{"compound": "Cs2NbSeCl5", "space_group": "I4mm", "system": "(100) surface, 14.6 Å film", "method": "HSE12", "valence band maximum below the vacuum level [eV]": 7.17}